α-quartz SiO2(10-10) with 7.6 vicinal silanols per nm², after replacing 2.3 OH per nm² by Cl, surface unit cell of 1.31 nm² / HSE06//r²SCAN+rVV10 / vacuum level shift relative to the unmodified surface, referenced to the electrostatic potential deep in the slab: -0.19 eV
N_O point defect close to the interface of amorphous SiO₂ on amorphous InGaZnO₄, depth in a-InGaZnO₄ = 1.3 Å, relative to interface 1 / HSE06 (remark: one site in one model; one charge is only metastable; the glass itself may hold the carrier; includes a wider rearrangement of the stack; an unsure charge correction; this method missed its lab check) / (+5/+4) charge transition level above the VBM of amorphous InGaZnO₄: 2.98 eV
Al(acac)(CH₃)* → Al(CH₃)* + acac* on Mo(111), acac: acetylacetonate / optB88-vdW//rev-vdW-DF2 (remark: the same calculation in rev-vdW-DF2 missed its lab check) / energy barrier for the surface reaction from the adsorbed initial state: 1.52 eV
hydroxylated bixbyite In₂O₃(111) substrate with 3.4 × 10¹⁴ bridging OH groups/cm², surface O atom (bonded to H and In, and to Ga of the adsorbate; 0.8 Å above the adsorbate-free surface's top heavy atom) beside the adsorbed product of the step O-GaEt2* + H2O → O-GaEt(OH)* + C2H6 (earlier: GaEt3 binds at O-H and loses Et as C2H6), adsorbate coverage of 0.56 per nm² / r²SCAN+rVV10 (remark: the product may have lower forms) / O–H bond length: 0.97 Å / O–In bond length: 2.20 Å / O–Ga bond length to the adsorbate: 1.93 Å
single Au atom adsorbed at an A-type, square-microfaceted step of Ru(0001) / transition-state theory on RPBE with PBEsol's prefactor (remark: the same calculation in r2SCAN+rVV10 missed its lab check on barriers) / single-path rate of adatom descent at the step via the hopping mechanism at 25 °C: 1.3e+09 s⁻¹ / single-path rate of adatom descent at the step via the hopping mechanism at 100 °C: 5.1e+09 s⁻¹ / single-path rate of adatom descent at the step via the hopping mechanism at 250 °C: 2.5e+10 s⁻¹ / single-path rate of adatom descent at the step via the hopping mechanism at 400 °C: 5.9e+10 s⁻¹
OsAl (Pm-3m), interstitial Br, most stable site, Br next to 2 Al and 4 Os, Br taken from HBr with release of H2 / r²SCAN+rVV10 on rescaled r²SCAN geometries (remark: not checked against measurements; the small cell strains the interstitial, raising its energy) / solution energy E_sol excluding zero-point energy: 8.69 eV / zero-point-corrected dissolution energy (zero-point term from r²SCAN): 8.71 eV
amorphous In-Ga-Zn oxide (In:Ga:Zn = 3:2:1), O atom (of a hydroxyl; neighbours Ga at 2.04 Å (which has 5 O), Zn at 2.19 Å (5 O), In at 2.21 Å (7 O); H at 0.974 Å; 0.97 Å from the defect) at interstitial H (charge +1; as a hydroxyl; nearest metals Zn at 2.3 Å, Ga at 2.4 Å, In at 2.6 Å, Ga at 3.0 Å and In at 3.0 Å) / r²SCAN with half a core hole (remark: such values missed their lab check; a learned potential made the glass) / O K-edge XANES onset shift (same atom, with defect minus without): 2.07 eV / centre-of-gravity shift of the O K-edge absorption spectrum with respect to the same atom in the defect-free cell: 1.26 eV
one H2 molecule on free-standing monolayer 1H-MoSe2 with a vacancy of one Mo and three of its Se neighbours (cut from the upper face) / rev-vdW-DF2 on r²SCAN+rVV10 geometries (remark: r2SCAN+rVV10 missed its lab check on the few such cases measured; the defect has reconstructed, with an atom moved to another site; one such state, which may not be the lowest) / relative energy of the dissociated chemisorbed state (free-gas reference): -0.337 eV